Calculations on FeMnNi₆ in Fm3̄m with DFT (r2SCAN) yield an incompressibility of 201 GPa.
Calculations on MoN in P6₃/mmc (-1.6% biaxial strain in the (0001) plane) with DFT-PBEsol yield a density of states within about 0.2 eV of the Fermi energy of 0.362 states/eV per atom, a strain energy per atom of 12.21 meV/atom and an average of the two in-plane principal stresses (tension taken as positive) of -12.88 GPa.
Calculations on BiS₄V in P6̄m2 (+1.2% uniaxial strain along [1-100]) with DFT (LDA) yield a theoretical VBM–CBM gap of 0.0 eV.
With GW (G₀W₀@PBE), we obtain for GaN in P6₃/mmc (at 2 GPa) a theoretical VBM–CBM gap of 2.2 eV. Measurements on GaN (wurtzite) at ambient pressure find a band gap of 3.5 eV (direct, T up to about 10 K).
With PET-MAD-S 1.6 (machine-learned potential), we obtain for GeSb₂Zn in R3m an average volume per atom of 29 Å3/atom.
Calculations on Bi₂CuO₆Ti in P4mm with DFT (LDA) yield a density of states within about 0.2 eV of the Fermi energy of 0.306 states/eV per atom, a DOS spin polarization near EF of -82.82 % and a maximum atom-resolved spin moment of 0.564 μ_B.
With DFT-PBE, we obtain for Co₃Ge₅Nd₂ in Ibam a formation enthalpy of -0.6 eV per atom.
With DFT (LDA), we obtain for GeS₈Si₂Zr in I4̄ (remark: doubtful: it includes the strain energy of another functional's geometry) a formation enthalpy of -0.9 eV per atom.